Simulation summary

Compound & Symmetry & Case & Method & Remark & Result \\
\hline
perovskite CaTiO$_3$:Sr,Zr (4 Sr_Ca + 4 Zr_Ti per 8 f.u.) & - & P1, one SQS, σ$_{ij}$ = 0, pseudocubic frame with a ≤ b ≤ c & DFT (LDA) & not checked against measurements; the perovskite cell's tilts and polarity may come from its cation order & maximum angular distortion of the unit cell from 90° 0.1 ° \\
CoSi2 & Fm-3m & Rh on Si's site & RPBE on r2SCAN geometries & not checked against measurements & solution energy of Rh relative to bulk Rh and bulk Si 0.65 eV \\
a-InGaZnO (In:Ga:Zn = 4:1:1) & - & O atom (bonded to 1 In and 2 Ga; to 2 In and 2 Ga without the defect; 3.17 Å from the defect) at interstitial H (charge -1; as H on metal; nearest metals In at 1.8 Å, Zn at 2.0 Å, In at 2.6 Å, Ga at 3.0 Å and Ga at 3.2 Å) & DFT (r2SCAN) & not checked against measurements; a learned potential made the glass; usually not the lowest form at this charge; without the cell's charged background, about 0.2 eV higher per unit of positive charge; with the core hole its sign may differ & initial-state contribution to the O 1s binding energy shift from the average over O atoms in the defect-free film 0.62 eV; O 1s binding energy shift in the initial-state approximation, relative to the same atom without the defect 0.05 eV \\
amorphous Nb2O5 & - & reaction Nb-O + H2S → Nb-SH + H-O of one molecule with one Nb-O bond, at one 2.01 Å bond picked as typical, with the attacked Nb bonded to 5 O, and the leaving O to 2 Nb at an angle of 141° to the bond, at the transition state & r2SCAN+rVV10 & a learned potential made the glass; the attacked bond doesn't fully break & QTAIM charge of the attacked Nb center 2.77 e; atoms-in-molecules (AIM) net charge of the leaving oxygen -1.16 e; QTAIM charge of the molecule's S atom -0.36 e; partial charge (Bader) on the transferred H 0.45 e \\
protolytic elimination of HCl from SiHCl$_2$F + HF to form SiHClF$_2$ in the gas phase & - & - & ωB97X-D3(BJ) & - & change in entropy from reactants to products at 298 K and 1 bar 1.2 J/(mol K); change in zero-point energy on reaction -3.3 kJ mol⁻¹ \\
As vacancy–F complex in the interface region of Al$_2$O$_3$ on the Ga-terminated (001) surface of GaAs & - & 1.7 Å inside GaAs from interface 1, the cation-terminated top GaAs (001) surface capped by Al$_2$O$_3$ & HISS & one site in one model; a metastable level in HSE06; includes a wider rearrangement of the stack; its depth differs with its charge; the same calculation in HSE06 missed its lab check & thermodynamic charge transition level ε(-1/-2) referenced to the GaAs valence band maximum 0.90 eV \\
wurtzite GaN & P63mc & Be on Ga's site next to a vacancy of N, net spin 1 μB at charge +1 and 0 μB at charge 0 & DFT (r2SCAN) & one charge is never the lowest (negative U); from an extrapolated curve; such values missed their lab check & relaxation energy in charge state +1, from the equilibrium geometry of charge state 0 0.75 eV; dimensionless Huang–Rhys coupling constant S for the defect relaxing in charge state +1 from its charge 0 geometry 31 \\
gas-phase product complex Al(N(CH$_3$)$_2$)2(SiH$_3$)·SiH$_3$N(CH$_3$)$_2$ from the silylation Al(N(CH$_3$)$_2$)3 + Si$_2$H$_6$ & - & total electron spin 0 & r2SCAN-D4//ωB97X-D3(BJ) & not checked against measurements & relative enthalpy ΔH at 298 K (isolated reactants taken as zero) -57.6 kJ mol⁻¹ \\
a 6-atom Zn cluster on monolayer MoS2 & - & unreacted with the surface & RPA@PBEsol//r2SCAN+rVV10 & a larger cell may hold a lower, longer shape; not checked against measurements; its convergence wasn't tested & E$_{upright}$/heaped − E$_{flat}$ 0.26 eV \\
a-InGaZnO (In:Ga:Zn = 1:2:1) & - & Zn atom (bonded to 4 O; 3.10 Å from the defect) at an O vacancy holding one H (charge +1; as H on metal; the missing O was bonded to 1 In and 2 Ga; nearest metals Ga at 1.7 Å, In at 2.7 Å, Ga at 2.9 Å, Ga at 3.0 Å and Zn at 3.1 Å) & DFT (r2SCAN) & not checked against measurements; a learned potential made the glass; without the cell's charged background, about 0.2 eV higher per unit of positive charge; with the core hole its sign may differ & initial-state contribution to the Zn 1s binding energy shift from the average over Zn atoms in the defect-free film 0.18 eV; Zn 1s binding energy shift in the initial-state approximation, relative to the same atom without the defect -0.15 eV \\
arsenic-doped 2H-MoS$_2$ (P63/mmc) at a doping level of 5.8×10²⁰ atoms/cm³ (1.56% S-site substitution) & - & non-SOC calculation, bulk layered phase, ordered array of charge-neutral dopants, undoped lattice constants from r2SCAN+rVV10 & r2SCAN on r2SCAN+rVV10 geometries & the same calculation in HSE06 missed its lab check & calculated hole-induced band gap change in the pristine host (jellium model, equal carrier density) 0.007 eV; m*$_{opt}$ (undoped host + jellium, same hole concentration) 0.848 mₑ; ħω_p (unscreened, undoped host with jellium background, equal hole density) 0.968 eV \\
3C-SiC (F-43m) with Tl on 1.56% of the C sites (7.6×10²⁰ cm⁻³) & - & periodic array of neutral dopants, at the undoped r2SCAN lattice, no spin-orbit coupling & TASK on r2SCAN geometries & not checked against measurements & calculated mean energy of the minority-spin Tl p level in the gap above the valence band edge 1.85 eV; calculated E − E$_V$ at the bottom of the minority-spin Tl p gap level 1.48 eV; calculated top of the minority-spin Tl p level in the gap above the valence band edge 2.18 eV; occupancy of the minority-spin in-gap Tl p level 66 %; Tl weight of the minority-spin Tl p gap level 32 % \\